Calculated properties

LAK with a full core hole on r²SCAN geometries predicts that an O atom (neighbours In at 2.11 Å (which has 5 O), In at 2.14 Å (5 O), In at 2.26 Å (5 O)) in low-density a-InGaZnO4 (ρ = 4.75 g/cm³) (defect-free, quenched sample 1, 1 eV broadening, energy scale calibrated to ZnO's measured peak) (remark: such values missed their lab check; a learned potential made the glass) has an oxygen K-edge XAS onset (0.25 Mb cross-section threshold) of 530.65 eV, an O K-edge XAS centroid (528–548 eV) of 537.89 eV, a 1st peak energy in O K-XANES (of 2 peaks) of 531.9 eV and an O K-edge XAS peak position (peak 2 of 2) of 538.3 eV.